cyclo[C(CHC)CH(O)CHCHCH] adsorbed on Rh(100) was studied in RPBE//rev-vdW-DF2 (remark: the same calculation in rev-vdW-DF2 missed its lab check), where its formation energy (gas-phase references: CH$_4$, H$_2$O, H$_2$) equals 9.80 eV.
Within HSE06 ΔSCF on r2SCAN+rVV10 geometries, an N atom (in C6H7N; bonded to 2 H and C, and to Zn of the surface; donating an H bond to S) of reacted aniline (bonded to the surface, from which H2S came loose) on sphalerite-type ZnS(110) with one H$_2$S for each top-layer Zn, one third of them dissociated into SH and H (coverage 0.82 per nm²) (remark: not checked against measurements; the surface is metastable, as it has a lower form; other products may be lower) is found to have a N 1s core-level shift with respect to N bound to 2 H and C in gaseous aniline of -0.47 eV.
Within PBEsol on HSE06 geometries, Al on Mg's site next to interstitial H in MgO (space group Fm-3m) (charge +1, spin 1/2, about Cs symmetry, nucleus: Mg with 1 H at 1.91 Å and 6 O at 2.08 to 2.18 Å, 1.91 Å from the atom with the most spin) (remark: this charge is never the stable one; the isotropic part lacks core polarization) is found to have an isotropic hyperfine constant a(²⁵Mg) of 1.89 MHz and an axial component b of the ²⁵Mg hyperfine tensor (A$_∥$ = A$_{iso}$ + 2b) of -0.46 MHz.
WBr5 adsorbed on Si-terminated tetragonal WSi2(112) precovered with 5.6 Br per nm² (1.24 nm² cell) was studied in RPBE//rev-vdW-DF2 (remark: the same calculation in rev-vdW-DF2 missed its lab check on clean surfaces; the surface itself rearranges; the layer rearranges into a higher form than its reference, and a lower one may exist; the layer has a lower arrangement that the search missed), where its E$_{ads}$ (negative if bound) equals 1.25 eV.
Within transition-state theory on RPBE//r2SCAN+rVV10, the reaction O-H* + SiF4 → O-SiF3* + HF (first ligand exchange) on OH-terminated α-cristobalite SiO$_2$(101) with 4.9 OH nm⁻² as single silanols (1.63 nm² cell) (remark: r2SCAN+rVV10 missed its lab check on barriers) is found to have a log10 of the barrier-crossing rate in s⁻¹ per vacant site from the gas phase at 100 °C and 1 Torr of -17.1, a log10 of the barrier-crossing rate in s⁻¹ per vacant site from the gas phase at 200 °C and 1 Torr of -13.4, a log10 of the barrier-crossing rate in s⁻¹ per vacant site from the gas phase at 300 °C and 1 Torr of -11.0 and a log10 of the barrier-crossing rate in s⁻¹ per vacant site from the gas phase at 400 °C and 1 Torr of -9.2.
A Ti atom (bonded to 2 C at 2.02 Å, 1 O at 2.05 Å and 2 Al at 2.83 to 2.91 Å; bonded to the added O; 2.2 Å into the electrode from the electrode's other outer plane) at interstitial O (4.1 Å into the electrode from the electrode's outer plane) in a stack of monoclinic HfO2(001) between Ti3AlC(001) electrodes was studied in r2SCAN ΔSCF (remark: atoms' shifts narrowly missed their lab check; one small model of the interface; the stack's own moments are left out), where its ΔE$_B$(Ti 2p) relative to the same atom in the defect-free system equals 0.29 eV.
A self-supporting film (orientation (10$\bar{1}$1), thickness 1.07 nm) of hexagonal vanadium disilicide (VSi$_2$) (space group P6$_2$22, hexagonal) (23 atomic layers, both faces Si-terminated and cut 0.60 Å above the next Si layer) was studied in r²SCAN (remark: magnetic here, unlike the bulk, perhaps spuriously; functionals differ widely on its moments), where its maximum magnetic moment per atomic site equals 0.30 μB, its lowest site magnetic moment (largest moment taken as positive) equals -0.01 μB and its summed site magnetic moments Σm_i per 29-atom cell equals 1.08 μB.
The Al–Zr complex (AlLa–ZrLa) in hexagonal lanthana (charge 0, spin 1/2, about Cs symmetry, nucleus: Al with 4 O at 1.78 to 1.84 Å, 1 Zr at 3.12 Å and 2 La at 3.23 Å, part of the defect, 3.12 Å from the atom with the most spin) was studied in HSE (remark: this charge is never the stable one; the isotropic part lacks core polarization), where its ²⁷Al Fermi contact coupling A$_{iso}$ equals 43.9 MHz and its axial part b of the aluminum-27 hyperfine interaction (A∥ = A$_{iso}$ + 2b) equals 0.62 MHz.